Calculated properties

compound, space group, system, theory, result
ZnAs₂, P2₁/c, "Cd incorporated on the Zn sublattice (CdZn) (site 1 of 2), 1/16 substitution", DFT (r2SCAN), cell parameter a 9.308 Å; b lattice parameter 7.725 Å; c-axis lattice parameter 8.038 Å; average distance from the dopant site to its 4 nearest neighbors 2.580 Å; change in cell volume per atom 1.131 %
AlAg₇, Fm3̄m, "Sn incorporated on the Al sublattice (SnAl), 1/4 substitution", DFT (r2SCAN), cell parameter a 8.201 Å; average distance from the dopant site to its 12 nearest neighbors 2.966 Å; change in cell volume per atom 1.389 %
Rb₂Sb₂SSe₃, P1, "I incorporated on the Se sublattice (ISe) (site 1 of 3), 1/12 substitution", hybrid DFT (HSE06), cell parameter a 6.937 Å; b lattice parameter 7.007 Å; c-axis lattice parameter 7.182 Å; average distance from the dopant site to its 2 nearest neighbors 3.444 Å; change in cell volume per atom 1.856 %
Ag₂CaO₄, I4₁/a, "Pd incorporated on the Ag sublattice (PdAg), 1/8 substitution", hybrid DFT (HSE06), cell parameter a 5.964 Å; c-axis lattice parameter 9.999 Å; average distance from the dopant site to its 4 nearest neighbors 1.944 Å; change in cell volume per atom 0.016 %